phonons alone in r2SCAN, at 300 K predicts that Os1 Ta2 Tc2 Zr1 (Pmma, #51) has a mean free path of electrons at 300 K in r2SCAN of 44.4 nm.